DFT results

Compound	Space group	Case	Theory	Result
Cs₂Se	-	(010)-oriented slab, about 10 Å thick	HSE06	electron affinity 0.86 eV
Pt₄Mo	I4/m	-	PBEsol	theoretical band gap 0.00 eV
Cu₂PtMn	I4̄m2	-	r2SCAN	density of states within about 0.4 eV of the Fermi level 0.268 states/eV per atom; largest spin moment on one atom 4.023 μB
InZnPd₂	P4/mmm	Cd_In defect, 1 in 8	r2SCAN	lattice constant a 3.038 Å; lattice constant c 6.781 Å; mean distance from the doped site to its 14 nearest neighbours 2.974 Å; change in volume per atom -0.251 %